Computed values

Q: What does LAK on r2SCAN geometries give for an In atom (bonded to 6 O; 3.36 Å from the defect) at interstitial H (charge -1; as H on metal; nearest metals Zn at 1.6 Å, In at 1.8 Å, In at 3.4 Å, In at 3.4 Å and Zn at 3.4 Å) in a-InGaZnO4 cooled at a rate of 3 × 10¹² K/s (remark: such values missed their lab check, which had only other elements; a learned potential made the glass; usually not the lowest form at this charge; includes a lasting rearrangement of the glass; the sign means little, as η is near 1)?
A: The quadrupole coupling C_Q of ¹¹⁵In is -207 MHz.